TaPtS2Te2 (space group P2/m); r2SCAN+rVV10; cell volume per atom: 24 Å³/atom